Ag5Zn (P-6m2, #187) was studied in DFT (PBEsol), where its resistivity ρ at 300 K equals 3 μΩ·cm.

Sr2NiP (Amm2, #38) (on the lattice of Ca2NiP) was studied in r2SCAN meta-GGA, where its resistivity ρ at 300 K equals 65 μΩ·cm.

Au2In2SnSb (P-4m2, #115) was studied in DFT (PBEsol), where its resistivity ρ at 300 K equals 20 μΩ·cm.

Ta2Nb2C3 (R3m, #160) was studied in r2SCAN meta-GGA (remark: doubtful), where its resistivity ρ at 300 K equals 77 μΩ·cm.